compound	symmetry	system	theory	remark	result
thermal ALD of Mo2N on Mo/N-terminated β-Mo2N(001) from Mo(C6H6)2, then N2H4	-	doses: 10 Pa for 2 s then 100 Pa for 10 s, with 5 s purges	a mean-field microkinetic model on r2SCAN+rVV10//rev-vdW-DF2 (worse than guessing on published processes)	this model missed its lab check; the model lacks some of a nitride's states, so a lack of growth may be false; the model has no sink for the precursor's carbon, so any that stays limits growth; saturation is unsure, as dense layers rebuild the surface; no growth of Mo2N, with solid C favoured; that may be false, as this functional puts deposition too far uphill	net per-cycle Mo growth at 400 °C 0.00 atoms/nm²; net per-cycle N growth at 400 °C 0.00 atoms/nm²
zinc-blende indium monophosphide	F-43m	K_In defect, defect charge -2, K in a relaxed off-site position, scattering by free carriers excluded	r2SCAN + T-matrix and Boltzmann transport	this method missed its lab check on dopants that give free carriers; the defect's scattering is probably a little low	critical defect concentration for a 10% drop in κ_L at 300 K 5.4e+17 cm⁻³; critical defect concentration for a 50% drop in κ_L at 300 K 1.2e+19 cm⁻³
β-hydrogen elimination Ru(C2H5)Cp(CO)2* → Ru(C2H4)Cp(CO)2* + H* over Ru(10-15) precovered with 8.9 NH per nm²	-	slab cell with a surface area of 1.69 nm²	RPBE//rev-vdW-DF2	-	transition-state energy relative to the gas-phase reactant 2.30 eV
an NbOI2-type monolayer of NbOI2	-	at +2% strain along the halogen-bridged axis with the other axis held, in a form with no polar shift, on the polar form's lattice	DFT-LDA	not checked against measurements; it has no polar well	energy difference ΔE (this structure minus the polar one) 0.0 meV per 8-atom cell
niobium monoarsenide (NbAs)	I41md	unsupported Ø 1.65 nm nanowire with [100] axial orientation, made, 42-atom Nb21As21 repeat unit, axial transport at 300 K	r²SCAN	not checked against measurements; partly reconstructed from the ideal cut; magnetic here, unlike the bulk, perhaps spuriously; its moments gain little, and may vanish with more k-points	conductance in the ballistic limit (Fermi energy shifted by -0.2 eV) 6.07 G₀; conductance in the ballistic limit (Fermi energy shifted by -0.1 eV) 6.11 G₀; conductance in the ballistic limit (Fermi energy shifted by +0.1 eV) 5.48 G₀; conductance in the ballistic limit (Fermi energy shifted by +0.2 eV) 5.13 G₀
the reaction Al(C2H5)2(EtCp)* → Al(C2H5)(EtCp)* + C2H5* on Al/Ru-terminated RuAl(110)	-	-	RPBE//rev-vdW-DF2	an adsorbate's ring lies on the surface, and has nearly left its metal; the top lies below the separated reactants or products	E_a from the adsorbed reactant -0.20 eV
polar orthorhombic Hf0.5Zr0.5O2 (Pca2₁) with N on 3.12% of anion sites, charge-compensated by vacancies on 1.56% of O sites	-	(111) film, +2% biaxial strain, one Hf16Zr16O61N2 SQS, lowest-barrier unconstrained switching path found, 32 f.u.	GGA-PBEsol	not checked against measurements	polarisation switching barrier 29.8 meV per formula unit
nitrogen segregated at the Cu(001)∥TiN(001) coincidence interface	-	solute at an Cu site, 1.1 Å from the interface plane, 0.83 nm² of interface per solute atom, matching 13:9 surface unit cells, rotated 33.7°, TiN at 1.5% and 1.5% strain	r²SCAN	not checked against measurements; an idealized interface, with no sites tried inside the TiN; the solute relaxes over 1 Å off that site	segregation energy from interstitial solution in bulk copper (negative when the solute is bound) -1.47 eV
reaction of Sn(CH3)3F with HF to form Sn(CH3)2F2 and CH4 in the gas phase	-	-	CCSD(T)//ωB97X-D3(BJ)	-	reaction enthalpy ΔH_r (298 K) -83.1 kJ mol⁻¹
adsorbate-free c(4×4)β GaAs(001)	-	reaction NH3(g) → NH2* + H* (dissociative adsorption) at the two atoms of one dimer (bare As and bare As), for the centre dimer of a block in a cell of 1.28 nm²	r2SCAN+rVV10	not checked against measurements; other bonds change too	overall reaction energy, from the separated reactants to the product 1.54 eV
Ge solute at the Σ19 (116)/[1-10] symmetrical tilt grain boundary of bcc Mo	-	0.61 nm² per solute atom	r²SCAN	only its sign was checked against measurements	Δ(2γ_int) per solute atom in the Rice-Wang model, solute at its most stable site on either fracture surface (negative = embrittling) -0.89 eV; Δ(2γ_int), solute at its most stable site on either fracture surface -0.23 J/m^2
Be-doped polar orthorhombic ZrO2 (Pca2₁) with Be on 3.12% of cation sites and charge-compensating vacancies on 1.56% of O sites	-	film constrained in plane to the (111) net of the polar phase, biaxially strained by +2%, own lowest-energy orientation, alloy modeled by one Zr31BeO63 SQS	DFT-LDA	not checked against measurements	smallest pseudocubic lattice constant 5.049 Å; second-longest pseudocubic lattice parameter 5.073 Å; longest pseudocubic lattice constant 5.250 Å
crystalline CuCl	F-43m	etch reaction CuCl(s) + 2 NH3(g) → CuCl(NH3)2(g)	HSE06-D3(BJ)//r2SCAN+rVV10	only r2SCAN+rVV10 has a lab check's verdict	overall ΔE per removed atom 0.49 eV
hafnium diboride (HfB2)	P6/mmm	Si solute, Δμ_i ≤ 0 and vacancy E_f ≥ 0 as the only bounds on the rich limits, no limits from other compounds	r²SCAN	this method missed its lab check; may not be converged with the cell's size; this route is in doubt	equilibrium E_a for Hf-vacancy-assisted diffusion from the ground-state site, Hf-rich 13.64 eV; equilibrium activation energy Q for diffusion via Hf vacancies in the B-rich limit, measured from its lowest-energy site 5.61 eV
NiCl on Al/Ni-terminated NiAl(110) with 12.8 preadsorbed H atoms/nm²	-	slab cell with a surface area of 0.94 nm²	r2SCAN+rVV10//rev-vdW-DF2	the same calculation in rev-vdW-DF2 missed its lab check on clean surfaces	formation energy (reference species: Ni(s), HCl(g), H2(g)) -0.73 eV; change in adsorption energy relative to the clean surface (positive = weaker binding) -0.34 eV
amorphous In-Ga-Zn oxide (In:Ga:Zn = 1:1:4)	-	O atom (bonded to 1 Ga and 2 Zn at 1.84 to 2.00 Å), defect-free, quenched sample 6	r2SCAN with semicore states	such values missed their lab check; a learned potential made the glass	C_Q (e²qQ/h) of ¹⁷O 4.97 MHz